Compound & Symmetry & System & Theory & Remark & Calculated band gap [eV] \\
\hline
MgNiZn & Imma & - & PBEsol+DMFT & - & 0.00 \\
CdGa₄P₄Se & No. 160 & +5.4% [11̄00]/[112̄0] shear strain & vdW-DF3-opt2 & - & 0.80 \\
Mo₃Pd intermetallic & No. 223 & at the lattice parameters of Nb₃Pd & HSE12s+SOC & - & 0.00 \\
C₄GePb₂Si₃ & No. 119 & - & HSE06 & - & 0.00 \\
FrYSe2 & R-3m & +1.6% uniaxial strain along [11-20] & HSE06 & - & 2.66 \\
sodium aluminum gallium telluride (Na₂AlGaTe₄) & No. 121 & - & r2SCAN-L & - & 0.94 \\
L12 AlCo₃ & - & - & HSE06 & - & 0.00 \\
barium strontium copper arsenide (BaSrCu₂As₂) & No. 164 & - & HSE06 & doubtful & 0.42 \\
MgCd5Se4Te2 & P31m & on the lattice of MgZn5Se4Te2 & HSE06 & - & 2.00 \\
MgCdSe2 & R3m & on the lattice of MgZnSe2 & HSE06 & - & 2.64 \\
TiAuGa & F-43m & -3.6% biaxial strain in the (001) plane & HSE06 & - & 0.86 \\
Ge₂In₂S₇ & No. 12 & - & r2SCAN & doubtful: it relaxed to a cell whose proportions differ from the given one's by over 8% & 0.48 \\